Calculated properties

tetragonal Cs2SeI4 (I4/mmm, no. 139), (001)-plane biaxial strain: -3% / r²SCAN+D4 / calculated band gap: 1.67 eV
hexagonal ordered Si0.5Ge0.5 (P-6m2, no. 187), P = 3 GPa / DFT (PBEsol) / calculated band gap: 0.25 eV; vs experiment: Si0.5Ge0.5 (alloy, amorphous): optical gap 1.45 eV (film, hydrogenated a-Si,Ge:H, about 50 at.% Ge, glow discharge, Tauc plot)
tetragonal BiTaSe4 (I4_1/a, no. 88) / r²SCAN+D3(BJ)-ATM / calculated band gap: 0.72 eV
tetragonal Al3PAs2 (I-4m2, no. 119) / DFT (PBEsol) / calculated band gap: 1.33 eV
TiSnGe2O8 (Imm2) / TASK / calculated band gap: 2.74 eV
orthorhombic ordered MgS0.2Se0.8 (Immm, no. 71), under uniaxial strain of +3.6% in the [010] direction, other dimensions fixed / r²SCAN+rVV10 / calculated band gap: 2.36 eV
tetragonal Cs2SrCdBi2 (P-4m2, no. 115), same cell size and shape as Cs2SrMgBi2 / HSE12 / calculated band gap: 0.80 eV
monoclinic Pb2ZnO2BrCl (Cm, no. 8) / rVV10+U / calculated band gap: 2.32 eV